DFT-r2SCAN run on A15 trimolybdenum silicide finished: magnetization M = 0.0 Bohr magnetons per atom